Computed values

WMo2VTe8 (P3m1), neutral Te vacancy (site 4 of 8), 36-atom cell by PBEsol+DMFT => max. long-lived d moment (PM state) 0.750 μB, max. instantaneous d moment 1.976 μB
Hf2VC3 (I4/mmm) by PBEsol+DMFT => max. long-lived d moment (PM state) 0.201 μB, max. instantaneous d moment 1.745 μB, mass enhancement m*/m 1.143
La3Cu2BiO8 (P4mm) by PBEsol+DMFT => max. long-lived d moment (PM state) 0.369 μB, max. instantaneous d moment 0.911 μB
La5Ru2Sn (#69) by PBEsol+DMFT => max. long-lived d moment (PM state) 0.058 μB, max. instantaneous d moment 1.502 μB
TaMo2ReSe8 (#25), neutral Se vacancy (next to 1 Mo and 2 Ta), 24-atom cell by PBEsol+DMFT => max. long-lived d moment (PM state) 0.241 μB, max. instantaneous d moment 1.795 μB
ZrTaO4 (#2), Nb dopant on a Zr site, 1 in 6 by PBEsol+DMFT => max. long-lived d moment (PM state) 0.174 μB, max. instantaneous d moment 1.475 μB
fluorite-type CoSi2 (Fm-3m), Ge substituting for Co, 1 in 8 by PBEsol+DMFT => max. long-lived d moment (PM state) 0.013 μB, max. instantaneous d moment 1.282 μB
potassium hexachloroniobate(IV) (#164), neutral H in an interstitial position, 27-atom cell by PBEsol+DMFT => max. long-lived d moment (PM state) 0.911 μB, max. instantaneous d moment 1.607 μB